First-principles data

r2SCAN+SOC run on HfTi2C2N in I4mm finished: E_form = -1.34 eV/atom